Computed values

When zinc blende CdO is calculated with DFT-PBEsol, the highest Γ-point phonon frequency of the simulation cell is 456.6 cm^-1. When YBa2O3F in P4/nmm is calculated with SOGGA, the volume is 18.0 Å^3/atom. When TaNiRhZn intermetallic in I-4m2 (lattice parameters set to TaIrRhZn values) is calculated with LDA (VWN), the total magnetic moment per atom is 0.00 Bohr magnetons per atom. When hafnium zirconium niobium nitride (HfZr2NbN4) in P3m1 is calculated with DFT-PBEsol, the bulk elastic modulus is 284 GPa. We ran DFT (r2SCAN) on Cd4MgS2Te3 in R3m (remark: without LO-TO splitting) and found that its ω_max(Γ) is 363 cm^-1. We ran DFT (r2SCAN) on Zn2SiO4-III (remark: without LO-TO splitting) and found that its ω_max(Γ) is 1027 cm^-1. We ran BLYP on lithium oxide (LiO) in P42/mmc and found that its heat of formation is -1.34 eV/atom. Experiment gives Li2O2 (P63/mmc) a formation enthalpy of -151.9 kcal/mol (298 K). When Hg2Cd3S4Se in R3m is calculated with DFT (r2SCAN), the volume is 26.3 Å^3/atom. We ran GFN1-xTB (tight binding) on MoWS3Se in P3m1 (+3.6% uniaxial strain parallel to [0001]) (remark: doubtful: it relaxed to a cell whose proportions differ from the given one's by over 8%) and found that its total energy per atom referenced to zero strain is 5.003 meV atom⁻¹ and its uniaxial normal stress (compression negative) is 2.241 GPa. We ran PET-OMAD-S (machine-learned potential) on barium tin sulfide (Ba3SnS4) in Pmm2 (remark: without LO-TO splitting) and found that its ω_max(Γ) is 247 cm^-1. We ran DFT-PBEsol on ScPt2Ga intermetallic in P4/mmm and found that its ΘD (elastic) is 262.2 K. We ran PBEsol0 on Ga5N3As2 in R3m (-2% biaxial strain in the (10-10) plane) and found that its total energy per atom referenced to zero strain is 8.937 meV atom⁻¹ and its half-trace of the in-plane stress tensor (compression negative) is -4.782 GPa. We ran hybrid DFT (HSE06) on Al2Cu2SeS3 in C2 (+1% uniaxial strain parallel to [010]) and found that its calculated energy gap is 2.84 eV. When hafnium vanadium carbide (HfV2C3) in P-3m1 is calculated with SevenNet-l3i5 (machine-learned potential), the lowest optical phonon frequency at Γ (imaginary shown as negative) is 134.0 cm^-1. When copper indium iron sulfide (Cu3InFe2S6) in C2 is calculated with DFT-PBEsol (remark: not the ground state), the crystal density is 4.629 g/cm³, the mean NN distance is 2.250 Å, the lattice constant a is 11.77 Å, the b-axis lattice constant is 5.263 Å, the c is 7.441 Å and the β (conventional cell) is 108.4 degrees. When potassium sodium lithium telluride (K2NaLiTe2) in P-4m2 is calculated with r2SCAN+D4, the orientationally averaged electronic relative permittivity εr,∞ is 3.968, the static refractive index n(0) averaged over directions is 1.992 and the optical anisotropy Δn (ne − no) is -0.033.